Computed values

Formula & Symmetry & System & Method & Remark & Result \\
\hline
CoNi2 & - & (001) slab, film thickness ~12 Å, {111}-oriented with respect to the parent cubic axes, Pt in place of the outermost Ni & TASK & - & average DOS within approximately ±0.2 eV of the Fermi level 0.900 states/eV per atom; near-E_F spin polarization -70.30 %; largest local magnetic moment (spin contribution) 2.065 μB \\
Pt3Zn2 & - & (0001) slab, film thickness ~11 Å, {111}-oriented with respect to the parent cubic axes, Rh in place of the outermost Pt & WC & - & average DOS within approximately ±0.2 eV of the Fermi level 0.919 states/eV per atom \\
Zr4FeAg & - & (110) slab, approx. thickness 9 Å, Ta instead of the outermost Zr & r2SCAN & - & average DOS within approximately ±0.2 eV of the Fermi level 1.041 states/eV per atom \\
tetragonal Ti2Ta2NbRu5 & No. 123 & - & r2SCAN+SOC & - & average DOS within approximately ±0.2 eV of the Fermi level 0.479 states/eV per atom \\
RuPt2Ni2Al5 & P4mm & - & LDA & - & average DOS within approximately ±0.2 eV of the Fermi level 0.370 states/eV per atom \\
MnFe2Ga & Fm-3m & (110) surface, 7.9 Å film & HSE06 & not the ground state & average DOS within approximately ±0.2 eV of the Fermi level 0.330 states/eV per atom; near-E_F spin polarization -34.96 %; largest local magnetic moment (spin contribution) 3.604 μB \\
hexagonal V4ZnGeC2 & No. 187 & - & r2SCAN & - & average DOS within approximately ±0.2 eV of the Fermi level 0.570 states/eV per atom \\
hexagonal La3Rh2NiSn3 & No. 189 & - & LDA & - & average DOS within approximately ±0.2 eV of the Fermi level 0.600 states/eV per atom \\
tetragonal PtAg3 & No. 139 & (100) surface plane, film thickness 4.0 Å & PBEsol & - & average DOS within approximately ±0.2 eV of the Fermi level 0.437 states/eV per atom \\
rhombohedral LaPdGaAl & No. 160 & (11-20) surface plane, film thickness 8.5 Å & LDA & - & average DOS within approximately ±0.2 eV of the Fermi level 0.814 states/eV per atom \\
Ti2MoAl & - & (110) slab, approx. thickness 14 Å, Nb instead of the outermost Ti & HSEsol & - & average DOS within approximately ±0.2 eV of the Fermi level 0.517 states/eV per atom \\
tetragonal HfCu2Si2 & No. 139 & (100) surface plane, film thickness 3.7 Å & PBEsol & - & average DOS within approximately ±0.2 eV of the Fermi level 0.733 states/eV per atom \\
Sc2Rh4Pt2B & I4/mmm & - & r2SCAN+SOC & - & average DOS within approximately ±0.2 eV of the Fermi level 0.700 states/eV per atom \\
tetragonal WMo8 & No. 139 & (100) surface plane, film thickness 9.4 Å & HSE06 & - & average DOS within approximately ±0.2 eV of the Fermi level 0.686 states/eV per atom \\
Ag2Al & Cm & (010) surface, 8.7 Å film & HSE06 & doubtful & average DOS within approximately ±0.2 eV of the Fermi level 0.261 states/eV per atom \\
tetragonal MnFe2Ni3 & No. 123 & (101) surface plane, film thickness 4.8 Å & HSE06 & - & average DOS within approximately ±0.2 eV of the Fermi level 0.339 states/eV per atom; near-E_F spin polarization -30.30 %; largest local magnetic moment (spin contribution) 4.097 μB \\
tetragonal Y3ScIn4 & No. 123 & (110) surface plane, film thickness 7.7 Å & PBEsol & - & average DOS within approximately ±0.2 eV of the Fermi level 1.206 states/eV per atom \\
ScTaN2 & P63/mmc & (11-20) surface, 4.6 Å film & PBEsol & - & average DOS within approximately ±0.2 eV of the Fermi level 0.563 states/eV per atom \\
orthorhombic Hf2N & No. 58 & (001) surface plane, film thickness 4.8 Å & optB88-vdW & - & average DOS within approximately ±0.2 eV of the Fermi level 0.869 states/eV per atom \\
monoclinic SrPt2SnAs & No. 11 & (010) surface plane, film thickness 8.9 Å & WC+SOC & - & average DOS within approximately ±0.2 eV of the Fermi level 0.527 states/eV per atom \\
orthorhombic PdAu2In6 & No. 71 & (001) surface plane, film thickness 20.6 Å & r2SCAN & - & average DOS within approximately ±0.2 eV of the Fermi level 0.401 states/eV per atom \\
rhombohedral Zr2Nb2CN3 & No. 160 & (11-20) surface plane, film thickness 7.9 Å & r2SCAN+D3(BJ)-ATM & - & average DOS within approximately ±0.2 eV of the Fermi level 0.388 states/eV per atom \\
rhombohedral Zr3C2 & No. 166 & - & HSE06 & - & average DOS within approximately ±0.2 eV of the Fermi level 0.332 states/eV per atom \\
MgYPdAu & - & (110) film, about 12 Å thick, with Cu for the outermost Au & r2SCAN & - & average DOS within approximately ±0.2 eV of the Fermi level 0.587 states/eV per atom \\
V8W & I4/mmm & - & HSE06 & - & average DOS within approximately ±0.2 eV of the Fermi level 1.126 states/eV per atom \\
tetragonal Sr2RuCuO6 & No. 87 & (100) surface plane, film thickness 7.9 Å & r2SCAN & - & average DOS within approximately ±0.2 eV of the Fermi level 0.115 states/eV per atom; near-E_F spin polarization -39.28 %; largest local magnetic moment (spin contribution) 1.667 μB \\
trigonal SrY2S3 & No. 164 & (11-20) surface plane, film thickness 5.9 Å & r2SCAN+SOC & - & average DOS within approximately ±0.2 eV of the Fermi level 0.477 states/eV per atom \\
rhombohedral Zr2Nb2C3 & No. 166 & (11-20) surface plane, film thickness 6.4 Å & LDA & - & average DOS within approximately ±0.2 eV of the Fermi level 0.732 states/eV per atom \\
orthorhombic MgNiSi & No. 62 & (010) surface plane, film thickness 9.9 Å & TM & - & average DOS within approximately ±0.2 eV of the Fermi level 0.436 states/eV per atom \\
Zr3CoNi2Al3 & - & (10-10) slab, around 12 Å in thickness, indices relative to the ordered structure's axes & r2SCAN & - & average DOS within approximately ±0.2 eV of the Fermi level 0.726 states/eV per atom \\
SrRh2As2 & I4/mmm & (101) surface, 7.6 Å film & r2SCAN+SOC & - & average DOS within approximately ±0.2 eV of the Fermi level 0.293 states/eV per atom \\
cubic Cu3Ge & No. 221 & (311) surface plane, film thickness 11.0 Å & HSE06 & - & average DOS within approximately ±0.2 eV of the Fermi level 0.279 states/eV per atom \\